DFT results

Li2PtIn in F-43m was studied in r²SCAN with spin–orbit coupling (remark: not checked against measurements), where its squared free-carrier (Drude) plasma energy equals 48.6 eV². AuAl in P21/m, monoclinic was studied in r2SCAN (remark: not checked against measurements), where its squared Drude plasma energy, xx, along a equals 26.5 eV², its square of the intraband plasma energy, yy component along the b axis equals 37.6 eV² and its (ħω_p,zz)² equals 64.1 eV². L10 PtCd was studied in RPBE (remark: not checked against measurements), where its a-axis Drude plasma energy squared equals 39.7 eV² and its ħ²ω_p² (Drude, E ∥ c) equals 59.6 eV². Within r2SCAN, tetragonal molybdenum disilicide (remark: not checked against measurements) is found to have an a-axis Drude plasma energy squared of 4.60 eV² and a ħ²ω_p² (Drude, E ∥ c) of 6.84 eV². Within PBEsol, niobium monosulfide in P-6m2, hexagonal (remark: not checked against measurements) is found to have an a-axis Drude plasma energy squared of 31.7 eV² and a ħ²ω_p² (Drude, E ∥ c) of 53.6 eV². B20 PtAl in P213 was studied in RPBE (remark: not checked against measurements), where its squared free-carrier (Drude) plasma energy equals 8.45 eV². Within r2SCAN, D022 vanadium trialuminide (TiAl3 prototype, Pearson symbol tI8) (remark: not checked against measurements) is found to have an a-axis Drude plasma energy squared of 1.03 eV² and a ħ²ω_p² (Drude, E ∥ c) of 1.65 eV². ScRu3C in Pm-3m was studied in PBEsol (remark: not checked against measurements), where its squared free-carrier (Drude) plasma energy equals 17.6 eV². delta-Ni5Ga3 (with lattice parameters ordered a < b) was studied in PBEsol (remark: not checked against measurements), where its a-axis Drude plasma energy squared equals 19.7 eV², its b-axis Drude plasma energy squared equals 13.8 eV² and its ħ²ω_p² (Drude, E ∥ c) equals 15.4 eV². Within RPBE, LuPdAl in P-62m (remark: not checked against measurements; the lattice has imaginary phonons at 295 K in one or more functionals) is found to have an a-axis Drude plasma energy squared of 14.0 eV² and a ħ²ω_p² (Drude, E ∥ c) of 31.7 eV². Within r2SCAN, LiRhAl2 in Fm-3m, cubic (remark: not checked against measurements) is found to have a squared free-carrier (Drude) plasma energy of 54.0 eV². Within PBEsol, Mg2Rh in I4/mmm, tetragonal (remark: not checked against measurements) is found to have an a-axis Drude plasma energy squared of 25.0 eV² and a ħ²ω_p² (Drude, E ∥ c) of 38.5 eV². tetragonal yttrium dicarbide was studied in r²SCAN with spin–orbit coupling (remark: not checked against measurements), where its a-axis Drude plasma energy squared equals 41.0 eV² and its ħ²ω_p² (Drude, E ∥ c) equals 63.7 eV². NiCuSb2 in P-3m1, trigonal was studied in RPBE (remark: not checked against measurements), where its a-axis Drude plasma energy squared equals 40.7 eV² and its ħ²ω_p² (Drude, E ∥ c) equals 23.2 eV². Within r2SCAN, Al6Re in Cmcm (remark: not checked against measurements) is found to have an a-axis Drude plasma energy squared of 5.87 eV², a b-axis Drude plasma energy squared of 12.4 eV² and a ħ²ω_p² (Drude, E ∥ c) of 13.0 eV². Within r2SCAN, LiPt7 in Fm-3m, cubic (remark: not checked against measurements) is found to have a squared free-carrier (Drude) plasma energy of 49.0 eV². D011 Al3Ni was studied in RPBE (remark: not checked against measurements), where its a-axis Drude plasma energy squared equals 20.3 eV², its b-axis Drude plasma energy squared equals 28.7 eV² and its ħ²ω_p² (Drude, E ∥ c) equals 21.7 eV². AlB2-type tantalum diboride in P6/mmm, hexagonal was studied in RPBE (remark: not checked against measurements), where its a-axis Drude plasma energy squared equals 78.0 eV² and its ħ²ω_p² (Drude, E ∥ c) equals 83.2 eV². Within PBEsol, Ni3Sn in P63/mmc (remark: not checked against measurements) is found to have an a-axis Drude plasma energy squared of 10.9 eV² and a ħ²ω_p² (Drude, E ∥ c) of 26.9 eV². Cu3Au-type ScIr3 was studied in r²SCAN with spin–orbit coupling (remark: not checked against measurements), where its squared free-carrier (Drude) plasma energy equals 31.0 eV². SrAg2Ge2 in I4/mmm, tetragonal was studied in RPBE (remark: not checked against measurements), where its a-axis Drude plasma energy squared equals 20.2 eV² and its ħ²ω_p² (Drude, E ∥ c) equals 39.4 eV². Within PBEsol, vanadium aluminum carbide MAX phase in P63/mmc, hexagonal (remark: not checked against measurements) is found to have an a-axis Drude plasma energy squared of 21.2 eV² and a ħ²ω_p² (Drude, E ∥ c) of 5.40 eV².